First-principles data

amorphous SrTiO3, reaction Ti-O + HCl → Ti-Cl + H-O of one molecule with one Ti-O bond, at one 1.8 Å bond picked for a low transition state, with the attacked Ti bonded to 5 O, and the leaving O to 2 Ti and 1 Sr at angles of 95° and 143° to the bond by r2SCAN+rVV10 (remark: this method missed its lab check on reaction energies; a learned potential made the glass; other bonds change too; the search is unsure in glasses with a metal; the molecule falls apart with no barrier; the attacked bond doesn't fully break) -> ΔG of reaction at 25 °C, 1 bar per gas -0.77 eV, ΔG of reaction at 400 °C, 1 bar per gas -0.17 eV, ΔG of reaction at 900 °C, 1 bar per gas 0.60 eV
amorphous WO₃ network, reaction W-O + H2 → W-H + H-O of one molecule with one W-O bond, single typical site: bond length 1.83 Å, W under attack with 6 O neighbors, departing O with 2 W neighbors and a bond angle of 112° by r2SCAN+rVV10 (remark: this method missed its lab check on reaction energies; a learned potential made the glass; its cells are open ones, with large voids; the search is unsure in glasses with a metal; reducing the cations instead may be far more favourable; the attacked bond doesn't fully break) -> ΔG of reaction at 25 °C, 1 bar per gas 1.40 eV, ΔG of reaction at 400 °C, 1 bar per gas 1.90 eV, ΔG of reaction at 900 °C, 1 bar per gas 2.58 eV